Simulation summary

| compound | symmetry | system | method | ionization potential [eV] |
|---|---|---|---|---|
| cadmium zinc sulfide CdZnS$_{2}$ | #31 | (110) facet, 6.8 Å thick | N12-SX | 6.5 |
| Rb2PdI6(101) slab | I4/m | thickness t = 6.3 Å | DFT-HSE06 | 6.2 |
| Cs2CeCl6(111) slab | Fm-3m | thickness t = 12.2 Å | DFT-PBEsol | 7.0 |
| magnesium mercury zinc telluride Mg$_{2}$HgZn$_{2}$Te$_{5}$ | #44 | (100) facet, 6.7 Å thick | DFT-r2SCAN | 5.5 |
| YSbS$_{3}$ | #11 | (010) facet, 8.1 Å thick | DFT-r2SCAN | 5.7 |
| CaBiS2Br | C2/m | (010) surface, 8.0 Å film | DFT-PBEsol | 5.8 |
| tin bismuth selenide SnBiSe$_{3}$ | #11 | (010) facet, 8.1 Å thick | DFT-HSE06 | 5.4 |
| Sr$_{2}$MgBi$_{2}$ intermetallic | #36 | (110) facet, 14.1 Å thick | DFT-r2SCAN | 3.1 |
| Mg$_{2}$STe | #122 | (110) facet, 8.6 Å thick | HISS | 6.7 |
| silver zinc gallium telluride AgZnGaTe$_{3}$ | #8 | (010) facet, 6.5 Å thick | DFT-HSE06 | 5.6 |
| scheelite-type calcium molybdenum oxide | #88 | (001) facet, 8.5 Å thick | WC | 7.4 |
| lithium barium aluminum sulfide LiBa$_{2}$AlS$_{4}$ | #11 | (100) facet, 13.7 Å thick | vdW-DF3-opt2 | 5.4 |